formula  symmetry  system  theory  remark  result
Mo  Im-3m  Cu-P pair (Cu on Mo's site and P on Mo's site), 108-site supercell  RPBE on rescaled r²SCAN geometries  the same calculation in r2SCAN missed its lab check on indium's pairs in Cu and Ag  E_bind for the most energetically favourable geometry found (positive if bound) 0.133 eV
polar orthorhombic (Pca21) ZrO2 with Ba on 6.25% of the cation sites and compensating vacancies on 3.12% of the O sites  -  (001) film at 0% biaxial strain, one quasi-random Zr30Ba2O62 cell, uniform polarization reversal with oxygen crossing the cation planes, through Pbcm  PBEsol  not checked against measurements  polarization reversal barrier 117.4 meV per formula unit; total energy change on polarization reversal with the dopant configuration frozen 0.1 meV per formula unit; P_sp (half the switching charge along c) 60.3 μC/cm2
ordered Mg0.25Zn0.75Se  P-43m, #215  Hf-for-Mg substitution, an ordered alloy  DD-RSH-CAM  -  free-to-bound emission linewidth at 300 K (hole capture in charge state +1) 0.32 eV
bare W(110)  -  one impact of a neutral 50 eV Ar atom, incident along the normal, aimed at a point 0.1 Å from the middle of the widest gap between the top atoms, on a line that passes 1.57 Å from W at the top and 1.73 Å from W at the top, slab at 0 K, at the moment of the greatest force on the projectile  PBEsol on r²SCAN geometries  not checked against measurements; one trajectory, not a mean  potential energy V (zero for the slab at rest with the projectile far away) 30.95 eV